First-principles data

Ti3Pt3Zn2 in Immm by DFT (r2SCAN) => largest spin moment within a sphere 0.82 μB
LaPY2 in R-3m by r2SCAN+rVV10 => largest spin moment within a sphere 0.27 μB
NiPSe3 in C2/m by r2SCAN+rVV10 => largest spin moment within a sphere 1.32 μB
Rb2Rh3S4 in Fmmm by DFT (r2SCAN) => largest spin moment within a sphere 0.71 μB